hybrid DFT (HSE06) predicts that Cl adatom on free-standing monolayer GaTe (remark: not checked against measurements) has a formation energy when neutral (from Cl2 gas) of 0.13 eV.
hybrid DFT (HSE06) predicts that Si_Se in free-standing monolayer penta-PdSe2 (remark: a hybrid suits the metal reservoir poorly; a lower bound, as the guest's own compounds aren't counted; not checked against measurements) has a formation energy when neutral (Se-rich, with Si from diamond-structure Si) of 0.68 eV and a formation energy when neutral (Pd-rich, with Si from diamond-structure Si) of 0.03 eV.
hybrid DFT (HSE06) predicts that Re substituting for Sn in free-standing monolayer 1T-SnS2 (remark: a hybrid suits the metal reservoir poorly; not checked against measurements) has a formation energy when neutral (from hcp Re and α-Sn) of 0.33 eV.
r2SCAN+rVV10 gives Cr on Mo's site beside an adatom of H in free-standing monolayer 2H-MoSe2 (remark: the same atoms are lower as another defect; not checked against measurements) a formation energy when neutral (from bcc Cr, H2 gas and bcc Mo) of 1.89 eV.
r2SCAN+rVV10 gives Sn on B's site beside O on N's site in free-standing monolayer h-BN (remark: depends on the cell's size; a lower bound, as the guest's own compounds aren't counted; not checked against measurements) a formation energy when neutral (B-rich, with Sn from α-Sn and O from O2 gas) of -0.50 eV and a formation energy when neutral (N-rich, with Sn from α-Sn and O from O2 gas) of -0.50 eV.
rev-vdW-DF2 gives the Mg adatom defect in free-standing monolayer MoTe2 (2H phase) (remark: not checked against measurements) a formation energy when neutral (from hcp Mg) of 1.08 eV.
rev-vdW-DF2 predicts that an isolated Ti adatom on a freestanding 2H-phase MoS2 monolayer biaxially stretched by 2% (remark: not checked against measurements) has a formation energy when neutral (from hcp Ti) of 1.70 eV.
hybrid DFT (HSE06) predicts that in-plane Te_S + V_S pair in a suspended 2H-WS2 monolayer (remark: not checked against measurements) has a formation energy when neutral (from solid Te and α-S) of 4.27 eV.
hybrid DFT (HSE06) predicts that Zr_Pt defect in a free-standing 1T-PtSe2 monolayer (remark: a hybrid suits the metal reservoir poorly; not checked against measurements) has a formation energy when neutral (from hcp Zr and fcc Pt) of -2.56 eV.
rev-vdW-DF2 predicts that Ni on S's site in free-standing monolayer 1T-HfS2 (remark: not checked against measurements) has a formation energy when neutral (from fcc Ni and α-S) of 3.64 eV.
r2SCAN+rVV10 gives a double Cl substitution at adjacent upper and lower Se sites of an isolated 2H-WSe2 monolayer (remark: a lower bound, as the guest's own compounds aren't counted; not checked against measurements) a formation energy when neutral (W-rich, with Cl from Cl2 gas) of -0.03 eV and a formation energy when neutral (Se-rich, with Cl from Cl2 gas) of 1.59 eV.
r2SCAN+rVV10 predicts that free-standing puckered GeSe ML with F at one Se site (remark: not checked against measurements) has a formation energy when neutral (from F2 gas and solid Se) of -1.44 eV.
rev-vdW-DF2 predicts that H_int inside the layer in free-standing GaSe monolayer (remark: its spin or shape changed in this method; not checked against measurements) has a formation energy when neutral (from H2 gas) of 1.55 eV.
r2SCAN+rVV10 predicts that an adatom of Cl on the Se face on free-standing monolayer MoSSe (Janus 2H) (remark: not checked against measurements) has a formation energy when neutral (from Cl2 gas) of 0.33 eV.
hybrid DFT (HSE06) gives an adatom of Si on free-standing monolayer MoSi2N4 (remark: not checked against measurements) a formation energy when neutral (from diamond-structure Si) of 4.07 eV.